Simulation summary

Q: What does PBEsol ΔSCF on r2SCAN+rVV10 geometries give for a Sn atom (in C6H20HfN3O3Sn; bonded to O and 3 N) of the adsorbed product of the step Hf-O-H* + Sn(NMe2)4 → Hf-O-Sn(NMe2)3* + HNMe2 (earlier: HfCl4 binds at O-H and loses Cl as HCl, then H2O replaces the grafted group's Cl with OH, releasing HCl (three times)) on (101) surface of α-cristobalite SiO2 with a single-silanol density of 4.9 nm⁻² (surface coverage 0.61 nm⁻²) (remark: its lab check passed, but had no case like this; its calibration, in a metal, may not carry over; the product may have lower forms)?
A: The BE(Sn 3d5/2) relative to E_vac of the surface prior to adsorption (single-line experimental calibration) is 492.18 eV.

Q: What does r2SCAN ΔSCF on r2SCAN+rVV10 geometries give for a Sn atom (bonded to 3 Ru of the surface) of reacted SnCl4 (split into Sn (on Ru) and 4 × Cl (on Ru)) on bare Ru(0001) surface (surface coverage 0.99 nm⁻²) (remark: its lab check passed, but had no case like this; its calibration, in a metal, may not carry over; other products may be lower)?
A: The Sn 3d5/2 binding energy (referenced to the Fermi level, calibrated to one measured line) is 484.50 eV.